First-principles data

When Pt$_3$Nb (No. 221) is calculated with MACE-MPA-0 (machine-learned potential) (remark: without LO-TO splitting), the highest Γ-point phonon frequency is 146 cm⁻¹.